Simulation summary

one Hf adatom at the A step of Os(0001), the step with a square microfacet | transition-state theory on r2SCAN+rVV10 (remark: this method missed its lab check on barriers; the program warned about an electronic state) | rate per path of descending the step by a hop (25 °C): 0.035 s⁻¹ | rate per path of descending the step by a hop (100 °C): 21 s⁻¹ | rate per path of descending the step by a hop (250 °C): 31000 s⁻¹ | rate per path of descending the step by a hop (400 °C): 1.7e+06 s⁻¹
one Sb adatom at the A step of Cu(111), the step with a square microfacet | transition-state theory on r2SCAN+rVV10 (remark: this method missed its lab check on barriers) | rate per path of descending the step by a hop (25 °C): 7.3 s⁻¹ | rate per path of descending the step by a hop (100 °C): 1300 s⁻¹ | rate per path of descending the step by a hop (250 °C): 520000 s⁻¹ | rate per path of descending the step by a hop (400 °C): 1.4e+07 s⁻¹